Computed values

Q: What does r²SCAN give for a neutral Mo vacancy (V(Mo)) in Al3MoRu4 in I4/mmm, No. 139 (32 atoms/cell) (remark: doubtful)?
A: The density of states within about 0.4 eV of the Fermi level is 0.614 states/eV per atom.

Task: estimate the TM result for substitutional Sb on the Ge site (Sb(Ge)) (site 3 of 6) in Ge3SiSn2 in P1, No. 1 (1 in every 12 substituted) (remark: doubtful: it includes the strain energy of another functional's geometry).
Answer: substitution energy 0.58 eV

Q: What does MS-B86bl give for MoSiZr (001) in Pnma, No. 62 (4.1 Å thick film) (remark: doubtful: it includes the strain energy of another functional's geometry)?
A: The surface energy is 2.50 J/m².

Task: estimate the WC result for CaNi4Si2 (001) in P4_2/mnm, No. 136 (9.0 Å thick film).
Answer: density of states within about 0.2 eV of the Fermi level 0.700 states/eV per atom

Q: What does MS1 give for HfIr2Mg (110) in Fm-3m, No. 225 (6.7 Å thick film)?
A: The work function is 4.47 eV.

Q: What does PBEsol give for AuPd8Sn2 (001) in C2/m, No. 12 (12.1 Å thick film)?
A: The density of states within about 0.2 eV of the Fermi level is 0.635 states/eV per atom.

Q: What does r²SCAN give for a sheet of Ta2BSe2 in R-3m (1 layer) (remark: doubtful: it includes the strain energy of another functional's geometry)?
A: The energy of formation is -0.89 eV per atom.

Q: What does PBEsol give for NiRu4Y5 (101) in P4/mmm, No. 123 (6.6 Å thick film)?
A: The density of states within about 0.2 eV of the Fermi level is 0.969 states/eV per atom.

Q: What does PBEsol give for the (100) surface of Ni3Cu7 in C2/m (12.4 Å film)?
A: The density of states within about 0.2 eV of the Fermi level is 0.701 states/eV per atom.

Q: What does r²SCAN+rVV10 give for NbRb3SSeTe2 in Cm, No. 8?
A: The energy of formation is -1.19 eV per atom.

Q: What does r²SCAN give for substitutional Y on the Sr site (Y(Sr)) in ordered Sr0.5Ca0.5Bi3 in P4/mmm, No. 123 (1 in every 4 substituted) (remark: doubtful)?
A: The density of states within about 0.4 eV of the Fermi level is 0.532 states/eV per atom.

Task: estimate the TM result for neutral Rh on the Pd site (Rh(Pd)) in PdRh3Y4 in P4/mmm, No. 123 (32 atoms/cell).
Answer: density of states within about 0.4 eV of the Fermi level 0.523 states/eV per atom

Task: estimate the r²SCAN result for Cd2Cs2OSe2 (010) in C2/m, No. 12 (4.3 Å thick film).
Answer: surface energy 0.34 J/m²

Q: What does PBEsol+DMFT give for As2CoLa in P4/nmm, No. 129?
A: The largest lasting moment of a d shell in the paramagnet is 0.393 μB, the largest instantaneous moment of a d shell is 1.466 μB and the mass enhancement of the quasiparticles is 1.506.

Task: estimate the HSE06+D3 result for BaAu2F12 in P-4m2.
Answer: volume 17.8 Å³ per atom

Q: What does r²SCAN+rVV10 give for Co4Rh3 (11-20) in R-3m, No. 166 (5.2 Å thick film)?
A: The density of states within about 0.2 eV of the Fermi level is 0.779 states/eV per atom, the spin polarisation near the Fermi level is -61.01 % and the largest spin moment on one atom is 2.216 μB.

Q: What does r²SCAN give for Bi3Hf4Ni4Sb in Fmm2, No. 42 (remark: doubtful: it includes the strain energy of another functional's geometry)?
A: The energy of formation is -0.40 eV per atom.

Task: estimate the r²SCAN+D3(BJ) result for substitutional P on the N site (P(N)) (site 1 of 3) in C2N5Zr7 in P-1, No. 2 (1 in every 10 substituted).
Answer: density of states within about 0.4 eV of the Fermi level 0.295 states/eV per atom

Task: estimate the LDA result for O6Pb2SnTi in I4mm, No. 107.
Answer: mean electron mass 0.30 electron masses

Q: What does PBEsol give for BaTeSe2 in P4mm?
A: The density of states within about 0.4 eV of the Fermi level is 0.221 states/eV per atom.

Q: What does PBEsol give for substitutional Sn on the Zn site (Sn(Zn)) in Mg4NiZn in Fmmm, No. 69 (1 in every 4 substituted)?
A: The density of states within about 0.4 eV of the Fermi level is 0.398 states/eV per atom.

Q: What does r²SCAN give for InNTi2 (11-20) in R3m, No. 160 (7.6 Å thick film)?
A: The mean distance to the nearest neighbour is 2.232 Å, the distance between the film's outermost nuclei is 6.307 Å and the shortest distance between two atoms is 1.921 Å.

Task: estimate the HSEsol result for the (100) surface of In2GaP2As in I-4m2 (8.2 Å film).
Answer: ionization potential 5.45 eV

Task: estimate the vdW-DF2 result for a neutral O vacancy (6-fold site) in Sr2MgRhO6 in I4/m (30-atom cell) (remark: not the ground state).
Answer: density of states within about 0.4 eV of the Fermi level 0.565 states/eV per atom, spin polarisation near the Fermi level -10.58 %, net spin moment of the cell 2.7 μB and largest spin moment on one atom 1.068 μB